First-principles data

LDA predicts that Li2HAsS4 [P1] (in the unit cell of Li2HPS4) has a calculated E_gap of 1.85 eV.
HSE gives Mg2GaAl2 [P2/m] a calculated E_gap of 0.00 eV.
DD-PBE0 predicts that magnesium aluminum phosphide (Mg3Al2P4) [C2/c] (pressurized to 1.5 GPa) has a calculated E_gap of 1.81 eV.
rSCAN gives CsHBr2 [I4/mcm] a calculated minimum direct band gap of 5.009 eV.